DFT results

* m-HfO2, S–N defect pair (S_O–N_i), q = -3, 3-fold coordinated O site, host O–Hf bond lengths 2.04–2.14 Å: r2SCAN (remark: such values missed their lab check, which had only other elements; the frozen core may make Hf's shifts 10 to 20% too large) initial-state Hf 4f binding-energy shift from the perfect crystal (one atom 6.0 Å from the defect's centre) -0.63 eV